ordered WSe1.75Te0.25 (space group P3m1)
functional: GGA-PBEsol
calculated widest gap near the Fermi level: 0.637 eV
calculated gap between filled and empty levels: 0.637 eV

Ba2CaPbZr4O12 (space group I4/mmm)
functional: SevenNet-l3i5 (machine-learned potential)
formation energy: -2.97 eV/atom

ordered Mg0.5Cd0.5Al0.5Ga1.5O4 (space group R3m)
functional: MACE-MPA-0+D3(BJ) (machine-learned potential)
shear modulus (Hill average): 65.30 GPa
Young's modulus (Hill average): 173.3 GPa
highest zone-centre vibration of the computed cell: 739.5 cm⁻¹
energy of mixing from MgCdGa4O8 and MgCdAl4O8 in the F-43m structure: 4.103 meV/atom

ZnInGaTe4 (space group I-4)
functional: GGA-PBEsol
hole mass (harmonic mean over directions): 0.175 m_e
shear modulus (Hill average): 18.67 GPa
Young's modulus (Hill average): 47.04 GPa
elastic constant C11: 50.68 GPa
elastic constant C12: 29.43 GPa
elastic constant C13: 22.32 GPa